* TiPt₃CuAg [Pm, #6]: PET-OMAD-S (machine-learned potential) energy of mixing from TiPt3Ag2 and TiPt3Cu2 in the Cmmm structure 15.50 meV/atom